Computed values

HSE gives the (101) surface of Nb8Ru in I4/mmm (12.3 Å film) a calculated band gap of 0.00 eV.
As measured, bulk CoFe (phase not stated) has a band gap of 0 eV (metallic, no gap). r²SCAN gives the (110) surface of CoFe in Pm-3m (4.0 Å film) a calculated band gap of 0.00 eV.
r²SCAN gives Cu7GaSi2 in I4/mmm a calculated band gap of 0.00 eV.
GGA-PBEsol gives the (100) surface of W-Ag compound WAg in No. 67 (7.9 Å thick) a calculated band gap of 0.00 eV.